First-principles data

GGA-PBEsol gives Hf1 P1 Rh1 in Pnma, #62 a formation energy of -1.3 eV/atom.
r²SCAN predicts that Ag1 Mn1 Sc2 in P4/mmm, #123 has a density of states within about 0.2 eV of the Fermi level of 0.879 states/eV per atom, a mean Fermi velocity of 3.305 10⁵ m/s, a spin polarisation near the Fermi level of -27.41 % and a largest spin moment on one atom of 2.856 μB.
rev-vdW-DF2 gives Mn1 Pt1 S1 Se3 in Pm, #6 (spins parallel) a lattice constant a of 5.277 Å, a lattice constant b of 3.614 Å, a lattice constant c of 6.249 Å, a density of 7.231 g/cm³ and a mean distance to the nearest neighbour of 2.413 Å.
HSE predicts that Mo1 Ti2 Zn2 Zr1 in Cmmm, #65 (+1.5% uniaxial strain along [001]) has a volume of 17 Å³/atom.
GGA-PBEsol gives P1 Sb3 Ti1 in Pm, #6 a volume of 23 Å³/atom.
DFT-LDA predicts that VMnAl2 in P4/mmm (+3% biaxial strain in the (001) plane) has an orbital moment of the most magnetic element of 0.045 μB, an energy relative to the unstrained cell of 12.10 meV/atom and a mean in-plane stress, positive in tension of 4.812 GPa.
HSE12s gives As1 Sb1 Sc2 in Fd-3m, #227 a calculated band gap of 0.0 eV.
CHGNet 0.3.0+D3(BJ) (machine-learned potential) gives Ga1 In1 S1 Se1 in R3m, #160 (-0.8% biaxial strain in the (0001) plane) a volume of 24 Å³/atom.
HSE predicts that alpha-MoB2 in P6/mmm has a calculated band gap of 0.0 eV. Experimentally, it has a band gap of 0 eV (hexagonal, metallic, no gap).
MACE-MPA-0 (machine-learned potential) predicts that inverse Heusler Fe2CoSi in F-43m, #216 has a bulk modulus of 218 GPa.
HSE gives Ga4 Hf1 Ti2 in Immm, #71 a density of states within about 0.2 eV of the Fermi level of 0.354 states/eV per atom.
BLYP predicts that Ba1 O1 Sn1 Sr2 in P4/mmm, #123 has a lowest optical phonon at the zone centre (negative if imaginary) of 50.69 cm⁻¹.